First-principles data

According to DFT-PBEsol, neutral Al on the La site (Al_La) (7-fold site) in La₂AlSi (Pmc2₁) (simulation box of 32 atoms) has an electronic density of states near the Fermi level (within about 0.4 eV) of 0.845 states/eV per atom.